Simulation summary

triclinic GdIn₁₀GaGe₆Te₃₆ [P1, #1] by r2SCAN+rVV10 (remark: the magnetic order is undecided) → largest atomic moment 7.03 μB, magnetisation 0.04 T, lead of parallel spins over the best other order 0.0 meV per magnetic atom
Ti$_4$SiBi$_2$ [I4/mcm, No. 140] by r²SCAN (remark: the magnetic order is undecided) → largest atomic moment 0.46 μB, magnetisation 0.00 T, size of the spin polarisation at Fermi level 0.00 %, lead of parallel spins over the best other order -8 meV per magnetic atom
Ba$_5$Sb$_3$ [P6$_3$/mcm, No. 193] by r2SCAN+rVV10 (remark: the magnetic order is undecided) → largest atomic moment 0.06 μB, magnetisation 0.03 T
Co5Ni2Pt5 [P-1] by r²SCAN → largest atomic moment 2.22 μB, magnetisation 1.05 T, size of the spin polarisation at Fermi level 62 %, lead of parallel spins over the best other order 31 meV per magnetic atom
MoNiN$_2$ [P6$_3$/mmc, No. 194] by r²SCAN → largest atomic moment 1.38 μB, magnetisation 0.00 T, size of the spin polarisation at Fermi level 0.00 %, lead of parallel spins over the best other order -112 meV per magnetic atom
V$_7$RuAu$_8$O$_{32}$ [Cmm2, No. 35] by r2SCAN+U+rVV10 → largest atomic moment 1.16 μB, magnetisation 0.00 T, lead of parallel spins over the best other order -15.2 meV per magnetic atom
Mn4CoBi4 [C2/m] by r²SCAN → largest atomic moment 3.92 μB, magnetisation 0.96 T, size of the spin polarisation at Fermi level 15 %, lead of parallel spins over the best other order 16.6 meV per magnetic atom
Ag15Cu8Hg(PO4)8 [P1] by r²SCAN (remark: the magnetic order is undecided) → largest atomic moment 0.51 μB, magnetisation 0.01 T